- orthorhombic Mo₅Ta (Cmmm): DFT (LDA) density of states within about 0.2 eV of the Fermi level 0.523 states/eV per atom
- tetragonal GaZn₂La₃ (P4/mmm): DFT-r2SCAN density of states within about 0.2 eV of the Fermi level 1.030 states/eV per atom, Drude plasma energy (mean over directions) 3.988 eV, Drude plasma energy (in the basal plane) 3.906 eV, Drude plasma energy (along c) 4.149 eV, resistivity times mean free path, ρλ (mean over directions) 13.32 10⁻¹⁶ Ω m², resistivity times mean free path, ρλ (in the basal plane) 13.29 10⁻¹⁶ Ω m²
- tetragonal Cu₂AuLa₃ (P4/mmm): r²SCAN+D3(BJ)-ATM (remark: doubtful) density of states within about 0.2 eV of the Fermi level 0.786 states/eV per atom
- tetragonal Al₄Ga₃Sr₂Si (P-4m2): LDA (VWN) density of states within about 0.2 eV of the Fermi level 0.248 states/eV per atom
- WPt5 (P-62m), at 6 GPa: DFT (LDA) density of states within about 0.2 eV of the Fermi level 1.034 states/eV per atom
- Sc4Zn3Mg (R-3m), on the lattice of Sc4Zn3Al: optPBE-vdW density of states within about 0.2 eV of the Fermi level 0.996 states/eV per atom
- orthorhombic TiAg (Cmme), lattice parameters set to MgTi values: DFT (LDA) density of states within about 0.2 eV of the Fermi level 0.870 states/eV per atom, mean Fermi velocity 2.241 10⁵ m/s
- cubic ZnLa₂Si (Fm-3m), lattice parameters set to La₂AgSi values: DFT-HSE06 density of states within about 0.2 eV of the Fermi level 0.487 states/eV per atom, mean Fermi velocity 5.219 10⁵ m/s